Computed values

Task: estimate the DFT-HSE06 result for Cl on C's site next to Ti on Si's site in 4H-SiC (P63mc) (in its lowest form at each charge) (remark: not checked against measurements).
Answer: ΔE_f (q = +2, E_F = E_VBM) at a hydrostatic volume change ΔV/V_0 = -1.5% 332 meV, ΔE_f (q = +2, E_F = E_VBM) at a hydrostatic volume change ΔV/V_0 = +1.5% -327 meV, formation enthalpy change of the defect in charge state +2 with -2% equibiaxial strain in the (001) plane, Fermi energy at the valence-band edge 1230 meV, formation enthalpy change of the defect in charge state +2 with +2% equibiaxial strain in the (001) plane, Fermi energy at the valence-band edge -876 meV, strain-induced shift in formation energy for the lowest-energy defect orientation, uniaxial stress along [100], -1% strain, q = +2, E_F = E_VBM 328 meV and strain-induced shift in formation energy for the lowest-energy defect orientation, uniaxial stress along [100], +1% strain, q = +2, E_F = E_VBM -155 meV

Q: What does DFT-r2SCAN give for platinum hopping between interstitial positions in Ti2AlC (P6_3/mmc, hexagonal)?
A: The Q_Bader(Pt), lowest-energy state is -3.51 e, the μ(Pt) in the lowest-energy state is 0 μB, the defect relaxation volume in the ground state is 13.5 Å3, the shortest Pt–Al interatomic distance in the most stable configuration is 2.31 Å and the shortest Pt–Ti interatomic distance in the most stable configuration is 2.85 Å.

Q: What does DFT-r2SCAN give for iridium diffusion by exchange with a vacancy in Ti3SiC2 (titanium carbosilicide) (P6_3/mmc, hexagonal) (on the Si sublattice, in a pair with one Si vacancy) (remark: not checked against measurements; activation energies built on it missed their lab check)?
A: The in-plane migration barrier, (001) plane is 0.70 eV and the highest saddle-point energy for solute jumps, relative to the most stable solute–vacancy pair is 0.52 eV.

Q: What does DLPNO-CCSD(T)/CBS//B3LYP-D4 plus ωB97M-V/SMD solvation give for the aqueous cleavage of the Si-O bond of Si(OSiH3)(OH)2-OH (a cluster model of SiO2) by HO2⁻ (keeping its O-O bond) (3 further explicit waters, etchant at 1 mol/L, associative path) (remark: this method missed its lab check)?
A: The Gibbs free energy of activation ΔG‡ at 25 °C for the greatest climb from the reactants or any previously reached minimum is 76.4 kJ/mol and the log10(k_Eyring/s⁻¹) per bond at 25 °C with 1 mol/L etchant is -0.6.

Q: What does HSE06 ΔSCF on r2SCAN+rVV10 geometries give for a C atom (bonded to H and 2 C; one of 5 alike) of intact adsorbed aniline on clean α-Al2O3(1-102) slab (at a coverage of 0.82/nm²) (remark: not checked against measurements)?
A: The C 1s binding energy shift referenced to the C bonded to H and 2 C in gas-phase C6H5NH2, average of 5 such atoms is 0.31 eV.

Task: estimate the rev-vdW-DF2 result for the B/Nb(110) penetration TS (B areal density 1.6 nm⁻², path endpoints: lowest-energy subsurface sites ≤ 2.15 Å and 2.15–4.3 Å deep).
Answer: B local-mode frequency, lower of two normal to the migration path, host frozen 638 cm-1 and upper transverse-mode frequency of boron in the rigid-lattice approximation 669 cm-1

Task: estimate the LAK on r2SCAN geometries result for an O atom (bonded to 1 In, 1 Ga and 2 Zn at 1.88 to 2.22 Å) in amorphous In-Ga-Zn oxide (In:Ga:Zn = 2:1:2) (defect-free, quenched sample 6) (remark: such values missed their lab check; a learned potential made the glass).
Answer: ¹⁷O C_Q -0.91 MHz

Q: What does r2SCAN+rVV10 give for the reaction Zn(C2H5)2(g) → ZnC2H5* + C2H5* (dissociative adsorption; ZnC2H5 goes to the Ga rest atom and C2H5 to the Ga adatom) at an adatom and the nearest rest atom (bare Ga and bare Ga) on GaN (0001) surface, 2×2, Ga adatoms, otherwise adsorbate-free (1.05 nm² supercell) (remark: one fragment hasn't reached its own site; other bonds change too)?
A: The change in zero-point energy from the separated reactants to the product is 0.01 eV.

Task: estimate the r2SCAN with HSE06 band edges + a polaron self-interaction correction result for a Bi_Si center in zircon-type hafnium(IV) silicate (at the chemical-potential limit giving the lowest formation energy, Δμ(Bi) = -1.72 eV, Δμ(Si) = -7.1 eV (elemental references)) (remark: not converged with the cell's size; not checked against measurements).
Answer: defect formation energy ΔH_D,q (q = 0, E_F = E_V) 4.70 eV

Task: estimate the r2SCAN+rVV10 result for the band of the Si-O stretch of O bonded to Ru and Si (mixed with the bend of CH bonded to two C and Ru; C-C stretch of CH bonded to two C and Ru; 2 modes per cell) at the reacting site before the step O-Ru(C5H5)* + H2O → O-Ru(OH)* + CpH (earlier: RuCp2 binds at O-H and loses Cp as CpH) on (101) surface of α-cristobalite SiO2 with 4.9 Q³ silanols/nm² (1.6 nm² surface cell) (remark: not checked against measurements).
Answer: infrared intensity I_⊥ (per cell, field perpendicular to the surface plane) 230 km/mol

Task: estimate the RPBE ΔSCF on r2SCAN+rVV10 geometries result for a Ti atom (bonded to 4 O, and to Si of the surface) of intact adsorbed Ti(OiPr)4 on bare NiSi(010), in the setting Pnma, whose b is the shortest axis (coverage 0.44 per nm²) (remark: its lab check passed, but had no case like this; the thin slab distorts; the surface is metastable, as it has a lower form; partly dissociated, with a bond stretched by over 18%; its calibration, in a metal, may not carry over; less sure for a transition metal in a compound).
Answer: Ti 2p3/2 core-level binding energy relative to E_F (calibrated against one experimental peak) 455.65 eV

Task: estimate the DFT-HSE06 result for the Ti_Hf–N_i pair in monoclinic hafnium(IV) oxide (charge 0, spin 1/2, about C1 symmetry, nucleus: O with 1 N at 1.32 Å, 1 Ti at 1.94 Å and 2 Hf at 2.54 to 2.81 Å, part of the defect, 1.32 Å from the atom with the most spin) (remark: this charge is never the stable one).
Answer: isotropic hyperfine parameter a for ¹⁷O -32.2 MHz, A_dip(¹⁷O) (A∥ = A_iso + 2A_dip) -61.7 MHz, e²qQ/h for ¹⁷O -8.19 MHz, electric field gradient asymmetry parameter 0.49, ∫(ρ↑ − ρ↓) dV over the atom's Voronoi cell 0.348 electrons and s-orbital spin population in the atom's PAW sphere 0.006 electrons

Task: estimate the PBEsol ΔSCF on r2SCAN geometries result for the Be_B–Si_B pair in h-boron nitride (P6_3/mmc, hexagonal) (at the measured lattice, charge 0, atom: Be with 3 N at 1.54 to 1.56 Å, part of the defect) (remark: such values missed their lab check, which had only other elements).
Answer: ΔE_B(Be 1s) relative to Be_B (q = -1) 1.18 eV

Task: estimate the dielectric-dependent r2SCAN hybrid on r2SCAN geometries result for substitutional Sn on the Cd site at the Te-core 30° Shockley partial in CdTe (cadmium(II) telluride) (F-43m, cubic) (1/6⟨112⟩ Burgers vector, ⟨110⟩ line direction, (111) glide plane, lowest-energy core among those tried, defects 18.5 Å apart along the line) (remark: the same calculation in r2SCAN missed its lab check in Si; includes the potential of a charged line, which depends on the cell).
Answer: binding energy to the dislocation, positive if they attract, Fermi level 57% of the way up the gap, charge +2 at the core and +1 in the bulk 0.81 eV

Task: estimate the harmonic transition-state theory on optB88-vdW//rev-vdW-DF2 result for the conversion of adsorbed CH3CH(CH3)OH to adsorbed CH3CH(CH3)O plus adsorbed hydrogen on Rh(111) covered beforehand by 1.3 hfac per nm² (1.57 nm² cell, hfac: hexafluoroacetylacetonate) (remark: the same calculation in rev-vdW-DF2 missed its lab check on clean surfaces' barriers; the barrier may be too high, as the path starts above the reactants' lowest state; may be too fast, as any rise to the separated fragments isn't counted).
Answer: log10 k_fwd (s⁻¹) at 200 °C 3.2, log10 k_fwd (s⁻¹) at 300 °C 5.0 and log10 k_fwd (s⁻¹) at 400 °C 6.3

Q: What does r2SCAN with half a core hole give for a random O atom in amorphous InGaZnO4 of low density (5.53 g/cm³) (defect-free) (remark: such values missed their lab check; a learned potential made the glass)?
A: The site-averaged O K-edge NEXAFS centroid for the 5 atoms with a first coordination shell of 2 Ga and 1 Zn (528–548 eV window, 1 eV broadening, calibrated to the experimental peak position of ZnO) is 539.14 eV, the site-averaged O K-edge NEXAFS centroid for the 5 atoms with a first coordination shell of 1 Ga and 2 Zn (528–548 eV window, 1 eV broadening, calibrated to the experimental peak position of ZnO) is 539.05 eV, the site-averaged O K-edge NEXAFS centroid for the 4 atoms with a first coordination shell of 1 Ga and 3 Zn (528–548 eV window, 1 eV broadening, calibrated to the experimental peak position of ZnO) is 538.92 eV, the normalized first moment of the O K-edge absorption spectrum over 528–548 eV (1 eV broadening, calibrated to the measured ZnO peak, 5-site average for O bound to 2 In, 1 Ga and 1 Zn) is 538.71 eV and the site-averaged O K-edge NEXAFS centroid for the 5 atoms with a first coordination shell of 2 In and 2 Zn (528–548 eV window, 1 eV broadening, calibrated to the experimental peak position of ZnO) is 538.52 eV.

Q: What does PBEsol (partly with r2SCAN force constants) + T-matrix and Boltzmann transport give for a Ni_Al center in zincblende aluminium arsenide (F-43m, cubic) (neutral defect with 3 unpaired electrons, concentration 1 × 10²⁰ cm⁻³) (remark: the same calculation in r2SCAN missed its lab check; leaves out scattering by the defect's spin or reorientation)?
A: The κ_ph at T = 200 K is 68.5 W/(m·K), the κ_ph at T = 400 K is 35.2 W/(m·K) and the κ_ph at T = 600 K is 23.0 W/(m·K).

Task: estimate the DFT-r2SCAN result for an extra Ag atom in amorphous SiO2 with one OH group per six Si (charge state +1, averaged over the lowest-energy site in each cell) (remark: the glass is a bond-switching model).
Answer: Bader partial charge of silver 0.75 e and net spin magnetization 0.0 μB

Q: What does harmonic transition-state theory on rev-vdW-DF2 give for the reaction Al(MeCp)Cl2* → Al(MeCp)Cl* + Cl* on Al-terminated D023-ZrAl3(110) (remark: this method missed its lab check on barriers)?
A: The log10 k_fwd (s⁻¹) at 200 °C is 12.0, the log10 k_fwd (s⁻¹) at 300 °C is 12.2, the log10 k_fwd (s⁻¹) at 400 °C is 12.3, the log₁₀(k_−1/s⁻¹), reverse step, per site with θ = 1 for each reacting adsorbate, T = 300 °C is 11.6 and the log10 of the reaction probability per incident gas molecule at 300 °C is 0.0.

Q: What does DFT-HSE06 give for the Ge_Al–Vac_N pair in wurtzite aluminium nitride (P6_3mc, hexagonal) (charge -1, spin 1/2, about Cs symmetry, nucleus: Al with 4 N at 1.89 to 1.90 Å, 3.27 Å from the atom with the most spin, mean of 2 alike) (remark: this charge is never the stable one; the sign means little, as η is near 1)?
A: The aluminum-27 nuclear quadrupole coupling eQV_zz/h is -1.91 MHz and the electric field gradient asymmetry parameter is 0.96.

Task: estimate the harmonic transition-state theory on RPBE//rev-vdW-DF2 result for the reaction SiH4* → SiH3* + H* on Si-terminated PtSi(011) (axes b < a < c) precovered with 5.7 F per nm² (1.58 nm² cell) (remark: the layer has a lower arrangement that the search missed; the surface itself rearranges; counts from the reactant's rearranged layer; any barrier to entering the layer is left out).
Answer: log₁₀ of the reaction probability per gas-surface collision at 300 °C, without blocking by the layer -11.8

Q: What does r2SCAN+rVV10 give for a C atom (in C8H13Pt; bonded to H and 2 C; C-C 1.37 to 1.45 Å) of reacted Pt(MeCp)Me3 (split into C8H13Pt (on Ge and Si) and CH3 (on Si)) on bare Si0.5Ge0.5(100), with buckled dimers (p(2×2)) (coverage 0.82 per nm²) (remark: one random arrangement of the alloy; other products may be lower)?
A: The C–H bond length is 1.08 Å and the height above the topmost non-hydrogen atom of the adsorbate-free surface is 2.2 Å.

Task: estimate the ωB97X-D3(BJ) result for the gas-phase formation of GeClI3 and HCl from GeCl2I2 and HI by protonolysis.
Answer: new Ge–I bond length in the first product 2.46 Å, Mayer bond order (MBO) of the newly formed Ge–I bond in the first product 1.09, first product's Hirshfeld charge on germanium 0.26 e, H-Cl bond length in the second product (bond formed by the reaction) 1.28 Å and MBO of the newly formed H–Cl bond in product 2 0.99

Task: estimate the harmonic transition-state theory on optB88-vdW//rev-vdW-DF2 result for the reaction AlH2(hfac)* → AlH2* + hfac* on Cu(111) (hfac: hexafluoroacetylacetonate) (remark: the same calculation in rev-vdW-DF2 missed its lab check on barriers; DFT didn't follow the whole path).
Answer: log₁₀(k_−1/s⁻¹), reverse step, per site with θ = 1 for each reacting adsorbate, T = 300 °C 12.4 and log10 of the reaction probability per incident gas molecule at 300 °C -7.0